Calculated properties

* a free-standing (010) film of 6 cation layers cut from polar orthorhombic (Pca21) HfO2, polar axis c, with 1 × (O replaced by NH) on each face per 26 Å² cell: HSE06 on r²SCAN+rVV10 geometries (remark: not checked against measurements; sensitive to the arrangement of H; the k-mesh can miss a band edge) mean ionization potential (IP) of the top and bottom surfaces 6.32 eV, average electron affinity (EA) of the top and bottom surfaces 2.11 eV, calculated E_gap (counting any surface states) 4.21 eV